Q: What does PBEsol give for Au₂Li (space group Cmmm)?
A: The density of states within about 0.4 eV of the Fermi level is 0.254 states/eV per atom and the highest zone-centre vibration of the computed cell is 389.1 cm⁻¹.

Q: What does r2SCAN give for TaTi₇SiC₃ (space group Cm) (under +4.5% shear between [001] and [010])?
A: The density of states within about 0.4 eV of the Fermi level is 0.647 states/eV per atom.

Task: estimate the LDA result for MnPt2Pd9 (space group P-3m1) (on the lattice of MnPt2Ni9) (remark: doubtful).
Answer: density of states within about 0.4 eV of the Fermi level 1.057 states/eV per atom and spin polarisation near the Fermi level 11.05 %

Task: estimate the optB88-vdW result for ReMo₃S₈ (space group Pmm2) (biaxially strained by -2% in the (010) plane).
Answer: density of states within about 0.4 eV of the Fermi level 0.226 states/eV per atom

Q: What does LDA give for MoTaTi₂Se₈ (space group Pmm2)?
A: The density of states within about 0.4 eV of the Fermi level is 0.534 states/eV per atom.

Q: What does optB86b-vdW give for Ga₂FeCr (space group P4/mmm)?
A: The density of states within about 0.4 eV of the Fermi level is 0.815 states/eV per atom and the largest spin moment on one atom is 2.926 μB.

Q: What does PBE give for NbO4 (space group P4/mcc)?
A: The density of states within about 0.4 eV of the Fermi level is 0.223 states/eV per atom and the highest zone-centre vibration of the computed cell is 677.0 cm⁻¹.

Task: estimate the LDA result for Fe₃C (iron carbide) (space group Pnma) (biaxially strained by -0.75% in the (100) plane).
Answer: density of states within about 0.4 eV of the Fermi level 0.848 states/eV per atom, spin polarisation near the Fermi level -14.59 % and largest spin moment on one atom 1.963 μB

Q: What does rev-vdW-DF2 give for Co₈MoNb₂Ta (space group P-4m2)?
A: The density of states within about 0.4 eV of the Fermi level is 1.611 states/eV per atom, the spin polarisation near the Fermi level is -5.82 % and the largest spin moment on one atom is 0.263 μB.

Task: estimate the LDA result for InB₇P₈ (space group Pmm2).
Answer: density of states within about 0.4 eV of the Fermi level 0.080 states/eV per atom

Task: estimate the PBEsol result for C14 Ni₃W₂Si (uniaxial [0001] strain of -1%).
Answer: density of states within about 0.4 eV of the Fermi level 0.950 states/eV per atom

Task: estimate the r2SCAN result for Mo₃WTa₄N₈ (space group C2/m) (+2.25% biaxial strain parallel to (010), zero out-of-plane strain).
Answer: density of states within about 0.4 eV of the Fermi level 0.417 states/eV per atom, energy relative to the unstrained cell 27.19 meV/atom and mean in-plane stress, positive in tension 17.82 GPa

Task: estimate the PBEsol result for MnFe2Ni9 (space group P4/mmm) (+3% biaxial strain in the (110) plane, other dimensions held).
Answer: density of states within about 0.4 eV of the Fermi level 0.829 states/eV per atom, spin polarisation near the Fermi level -41.32 %, largest spin moment on one atom 3.240 μB, energy relative to the unstrained cell 27.70 meV/atom and mean in-plane stress, positive in tension 13.44 GPa

Q: What does AM05 give for Ga₄K₄SSe₇ (space group P3m1) (P = 2 GPa)?
A: The density of states within about 0.4 eV of the Fermi level is 0.823 states/eV per atom.

Task: estimate the rSCAN result for Ti7SiC8 (space group P3m1).
Answer: density of states within about 0.4 eV of the Fermi level 0.432 states/eV per atom

Task: estimate the TPSS result for spinel Ni₂ZnO₄ (NM calculation) (remark: doubtful).
Answer: density of states within about 0.4 eV of the Fermi level 0.819 states/eV per atom

Q: What does PBEsol give for Sc3Co2Si3 (space group Cmcm) (at 5 GPa)?
A: The density of states within about 0.4 eV of the Fermi level is 0.659 states/eV per atom.

Q: What does PBE give for Co2Ni3Si10 (space group R-3m) (-0.8% biaxial strain in the (0001) plane)?
A: The density of states within about 0.4 eV of the Fermi level is 0.211 states/eV per atom.

Task: estimate the r2SCAN+rVV10 result for Ta₇HfN₈ (space group Cmmm).
Answer: density of states within about 0.4 eV of the Fermi level 0.363 states/eV per atom

Task: estimate the PW91 result for Ni7AuIn4 (space group P-6m2) (at 4 GPa).
Answer: density of states within about 0.4 eV of the Fermi level 0.644 states/eV per atom

Task: estimate the PW91 result for MgSb₂O₅ (space group Cmcm).
Answer: density of states within about 0.4 eV of the Fermi level 0.240 states/eV per atom

Task: estimate the PBE result for Zr₂TaBa₃O₉ (space group P4/mmm) (remark: doubtful).
Answer: density of states within about 0.4 eV of the Fermi level 0.155 states/eV per atom

Q: What does r2SCAN+D3(BJ) give for Ga₃N₂P (space group P3m1)?
A: The density of states within about 0.4 eV of the Fermi level is 0.052 states/eV per atom.

Q: What does PBE+D3(BJ) give for Nb₂S₂SeTe (space group P3m1) (P3m1-ordered, unlike-pair fraction 23%) (remark: doubtful)?
A: The density of states within about 0.4 eV of the Fermi level is 0.800 states/eV per atom.

Task: estimate the LDA result for thiospinel CuTi2S4 (space group Fd-3m) (+2% biaxial strain in the (001) plane, other dimensions held) (remark: doubtful).
Answer: density of states within about 0.4 eV of the Fermi level 0.463 states/eV per atom

Task: estimate the revPBE result for Ti₃NbO₈ (space group P2/m) (remark: doubtful).
Answer: density of states within about 0.4 eV of the Fermi level 0.339 states/eV per atom

Task: estimate the r2SCAN result for CrSO₆ (space group I4/mmm) (P = 7.5 GPa).
Answer: density of states within about 0.4 eV of the Fermi level 0.482 states/eV per atom

Q: What does RPBE give for NiCo₃Fe₄ (space group Im-3m)?
A: The density of states within about 0.4 eV of the Fermi level is 0.886 states/eV per atom, the spin polarisation near the Fermi level is -65.76 % and the largest spin moment on one atom is 2.799 μB.

Q: What does r2SCAN give for Ni₂CoRuSi₈ (space group Cm) (uniaxial [100] strain of +3%)?
A: The density of states within about 0.4 eV of the Fermi level is 0.263 states/eV per atom.

Q: What does PBE+D3(BJ) give for W2Mo2SeTe7 (space group Pm) (+2% biaxial strain in the (001) plane, other dimensions held)?
A: The density of states within about 0.4 eV of the Fermi level is 0.357 states/eV per atom, the energy relative to the unstrained cell is 10.86 meV/atom and the mean in-plane stress, positive in tension is 3.555 GPa.

Q: What does PBE give for NbV3O8 (space group Cmmm)?
A: The density of states within about 0.4 eV of the Fermi level is 0.453 states/eV per atom, the spin polarisation near the Fermi level is 92.54 % and the largest spin moment on one atom is 1.351 μB.

Q: What does r2SCAN give for Pd₃Co₂Au₄Sb₃ (space group P3m1)?
A: The density of states within about 0.4 eV of the Fermi level is 0.660 states/eV per atom, the spin polarisation near the Fermi level is -40.87 % and the largest spin moment on one atom is 2.268 μB.